{"compound": "tetragonal LaScCd", "space_group": "P4/nmm", "method": "r2SCAN", "V/N [A^3/atom]": 29.4}
{"compound": "tetragonal BeHgSi₂P₄", "space_group": "I4̄", "method": "r2SCANh", "V/N [A^3/atom]": 18.8}